Calculated properties

SevenNet-0 (machine-learned potential) predicts that Mg2YbWO6 (R3) has an elastic tensor component C$_{44}$ of 58.32 GPa, a Poisson's ratio (Voigt–Reuss–Hill average) of 0.304, a v$_{L}$ (polycrystal) of 5.471 km/s, a polycrystalline shear wave velocity of 2.901 km/s and a Debye temperature Θ$_{D}$ from the average sound velocity of 426.7 K. HSE06 predicts that BaCa3O4 (Pm-3m) has an incompressibility of 100 GPa.